DFT results

[HSE06 hybrid DFT] GaIn4As5 in #82, neutral vacant As site (Va_{As}) (next to 4 In), 40 atoms per supercell, pure elements as reference (remark: doubtful: it includes the strain energy of another functional's geometry): formation enthalpy = 3.05 eV
[PET-OMAD-S (machine-learned potential)] TaTiSr2O6 in #225, Sr-site Sc (Sc_{Sr}), sublattice concentration 1/8 (remark: doubtful: the cell's symmetry or starting geometry may have kept it from a lower structure): energy of substitution = 3.05 eV